First-principles data

| Compound | Space group | Functional | Result |
|---|---|---|---|
| As3 La1 Zn3 | Ama2 | r2SCAN shifted to the HSE06 gap | calculated absorption onset energy minus bandgap 0.83 eV; direct absorption onset at α = 10 μm⁻¹ 2.08 eV; optical absorption coefficient for vertical transitions at a wavelength of 589 nm 11 per μm; ideal solar cell efficiency η (thickness L = 0.5 μm, direct absorption) 10.1 % |
| Hg1 I6 Np1 Sn1 | P312 | r2SCAN+rVV10 | Np-site μ_spin magnitude (incl. SOC) 3.09 μB |